Simulation summary

GaAs (gallium arsenide), defect pair of a hydrogen interstitial and a copper dopant on a gallium site, charge -1, atom: As with 1 Cu at 2.32 Å and 3 Ga at 2.42 Å, 2.3 Å from the defect | r²SCAN ΔSCF (remark: such values missed their lab check; one k-point can split like atoms by about 0.3 eV) | core-level As 3d binding-energy shift (relative to the perfect crystal) -0.66 eV | initial-state part of the As 3d shift (relative to the perfect crystal) -0.68 eV | final-state (screening) part of the As 3d shift (relative to the perfect crystal) 0.02 eV